delta-Pd2Al3, Rh substitutional on Al (RhAl) (6-fold site), on 1 of 27 sublattice sites by PBEsol → substitution energy 2.33 eV
Mg3HfIn4 (space group C2/m), Zn substitutional on In (ZnIn), on 1 of 16 sublattice sites by r2SCAN → substitution energy 0.10 eV
beta-Y2Si2O7 (space group C2/m), Ca substituting for Y, 1 in 6 by BLYP (remark: doubtful: it includes the strain energy of another functional's geometry) → substitution energy 3.68 eV
RbNaS (space group P4/nmm), Pb substitutional on Na (PbNa), on 1 of 8 sublattice sites by PBEsol+D3(BJ) (remark: doubtful: it includes the strain energy of another functional's geometry) → substitution energy 3.06 eV
Mo3VS3Te5 (space group P1), Ta substitutional on Mo (Ta_Mo) (site 1 of 3), on 1 of 6 sublattice sites by LDA (remark: doubtful: it includes the strain energy of another functional's geometry) → substitution energy -0.59 eV
In3Ga2AsSb4 (space group P1), Pb substitutional on In (PbIn) (next to 1 As and 3 Sb), on 1 of 9 sublattice sites by PBEsol (remark: doubtful) → substitution energy 0.89 eV
Cd3SSeTe (space group P6_3mc), O substitutional on S (OS), on 1 of 6 sublattice sites by r²SCAN+rVV10 (remark: doubtful: it includes the strain energy of another functional's geometry) → substitution energy 0.04 eV
Sr2PtCu3Ge4 (space group C222), Al substitutional on Ge (AlGe) (site 3 of 3), on 1 of 12 sublattice sites by HSE06 → substitution energy -0.02 eV
MgCd4SeTe4 (space group Cm), S substitutional on Te (STe) (site 3 of 4), on 1 of 12 sublattice sites by HSE06 (remark: doubtful: it includes the strain energy of another functional's geometry) → substitution energy -0.60 eV
CdZnS2 (space group Pmm2), P substitutional on S (PS) (next to 4 Cd), on 1 of 12 sublattice sites by r2SCAN → substitution energy 2.54 eV
Ag5Al7 (space group Pm), Pt substitutional on Ag (PtAg) (site 4 of 5), on 1 of 10 sublattice sites by HSE06 (remark: doubtful: it includes the strain energy of another functional's geometry) → substitution energy -2.31 eV
InGa5PAs5 (space group Pm), Zn substituting for Ga (site 4 of 5), 1 in 10 by PET-OMat-S+D3(BJ) (machine-learned potential) → substitution energy 0.51 eV
Pd2Au (space group I4/mmm), Zr substituting for Au, 1 in 9 by PET-OMat-S (machine-learned potential) → substitution energy -3.63 eV
In3Al2P5 (space group C2/m), Zn substitutional on Al (ZnAl), on 1 of 6 sublattice sites by PBEsol → substitution energy 1.02 eV
LiBaBi (space group P6_3/mmc), S substitutional on Bi (SBi), on 1 of 8 sublattice sites by HSE06 (remark: doubtful: it includes the strain energy of another functional's geometry) → substitution energy -0.41 eV
3R delafossite YCuO2, Hf substitutional on Y (HfY), on 1 of 7 sublattice sites by PET-OMat-S (machine-learned potential) → substitution energy 0.48 eV